Simulation summary

Within DFT-LDA, Si2CN4(100) surface (Aea2) (slab thickness = 13.8 Å) (remark: doubtful: it includes the strain energy of another functional's geometry) is found to have a surface energy per unit area of 1.5 J/m2.
PtPdSe2S2(001) surface (P2_1/c) (slab thickness = 5.6 Å) was studied in PET-MAD-S 1.6+D3(BJ) (machine-learned potential), where its surface energy per unit area equals 0.7 J/m2.
Within RPBE, the (111) surface of fluorite-type CoSi2 (Fm-3m) (12.3 Å film) (remark: doubtful: it includes the strain energy of another functional's geometry) is found to have a surface energy per unit area of 1.3 J/m2.
As measured, MgO (Fm-3m) has a mean surface energy of 1.04 J/m² (powder, smoke particles, heat of solution). Within LAK, rock salt MgO(110) surface (slab thickness = 18.0 Å) (remark: doubtful: it includes the strain energy of another functional's geometry) is found to have a surface energy per unit area of 2.4 J/m2.
AlYO3(11-20) surface (P3m1) (slab thickness = 6.6 Å) was studied in DFT (PBE) (remark: doubtful: it includes the strain energy of another functional's geometry), where its surface energy per unit area equals 0.0 J/m2.
Within SevenNet-0 (machine-learned potential), HfNbC2(110) surface (P4/mmm) (slab thickness = 4.6 Å) is found to have a surface energy per unit area of 1.5 J/m2.
Measurements on Cu (Fm-3m) find a mean surface energy of 1.78 J/m². Within revPBE, fcc Cu(110) surface (slab thickness = 6.3 Å) (remark: doubtful: it includes the strain energy of another functional's geometry) is found to have a surface energy per unit area of 1.4 J/m2.
SnIrO4(110) surface (I4_1md) (slab thickness = 9.3 Å) was studied in DFT (PBE) (remark: doubtful: it includes the strain energy of another functional's geometry), where its surface energy per unit area equals 1.3 J/m2.
The (100) surface of Al5P2As3 (I-4m2) (7.9 Å film) was studied in DFT-LDA (remark: doubtful: it includes the strain energy of another functional's geometry), where its surface energy per unit area equals 1.0 J/m2.
Within MACE-MPA-0 (machine-learned potential), HfTiSiGe(010) surface (Pm) (slab thickness = 5.5 Å) is found to have a surface energy per unit area of 1.7 J/m2.
GdRuPdSi2(100) surface (I-4m2) (slab thickness = 8.2 Å) was studied in r2SCAN meta-GGA (remark: doubtful: it includes the strain energy of another functional's geometry), where its surface energy per unit area equals 1.9 J/m2.
B1 LiCl(110) surface (slab thickness = 5.4 Å) was studied in WC (remark: doubtful: it includes the strain energy of another functional's geometry), where its surface energy per unit area equals 0.4 J/m2.
The (11-20) surface of ScAlN2 (R-3m) (6.1 Å film) was studied in DFT (PBEsol), where its surface energy per unit area equals 2.7 J/m2.
Within PBE+D3, the (11-20) surface of HgZnSeTe (R3m) (4.3 Å film) (remark: doubtful: it includes the strain energy of another functional's geometry) is found to have a surface energy per unit area of 0.3 J/m2.
ordered ZnS0.5Se0.5(010) surface (Cm) (slab thickness = 9.7 Å) was studied in r2SCAN meta-GGA (remark: doubtful: it includes the strain energy of another functional's geometry), where its surface energy per unit area equals 0.5 J/m2.
Experimentally, Na (bcc, Im-3m) has a mean surface energy of 0.273 J/m² (polycrystal, ultrasonic measurement). The (0001) surface of Na (P63/mmc) (6.2 Å film) was studied in RPBE (remark: doubtful: it includes the strain energy of another functional's geometry), where its surface energy per unit area equals 0.2 J/m2.